Computed values

At the r2SCAN+rVV10 level, amorphous zinc indium gallium oxide (In/(Zn+In+Ga) = 0.35, Ga/(Zn+In+Ga) = 0.16) (remark: a learned potential made the glass) shows a density of 6.100 g/cm³, a Young's modulus of 101 GPa, a mean coordination of the cations of 4.74, a mean bond length of 2.040 Å and a formation energy of -1.71 eV/atom.

At the r2SCAN+rVV10 level, amorphous Sb12Ge7Se81 (remark: a learned potential made the glass) shows a density of 4.514 g/cm³, a Young's modulus of 14.7 GPa, a mean coordination of 2.28, a mean bond length of 2.453 Å and a formation energy of -0.0502 eV/atom.